DFT results

Crystal, Space group, System, Method, Result
Cl1 I5 Ir3 P3, "P31m, No. 157", -, MACE-MPA-0+D3(BJ) (machine-learned potential), formation energy -0.50 eV atom⁻¹
ScPtPdIn, F-43m, -3.6% biaxial strain in the (111) plane, PBEsol, min. optical phonon freq. at Γ (imag. as negative) 76.82 1/cm